We ran r²SCAN on ZnO (P63mc) (wurtzite structure, in shear on (10-11) along [-12-10], other stresses relaxed) and found that its distance between the Zn-O neighbours that the load stretches most (at 17.5% shear strain) is 1.981 Å, its distance between the Zn-O neighbours that the load stretches most (at 21% shear strain) is 1.986 Å, its distance between the Zn-O neighbours that the load stretches most (at 24.5% shear strain) is 1.991 Å, its distance between the Zn-O neighbours that the load stretches most (at 26.4% shear strain) is 1.997 Å, its distance between the Zn-O neighbours that the load stretches most (at 28% shear strain) is 2.001 Å and its distance between the Zn-O neighbours that the load stretches most (at 28.9% shear strain) is 2.007 Å.